We ran r²SCAN+rVV10 on the reaction OH* + CF3COOH → O2CCF3* + H2O (surface group's replacement) on hydroxylated bixbyite In<sub>2</sub>O<sub>3</sub>(111) with 3.4 bridging OH/nm² (1.78 nm² cell) (remark: the product isn't quite the equation's) and found that its interatomic distance of the newly created In-O bond in the reaction product is 2.30 Å.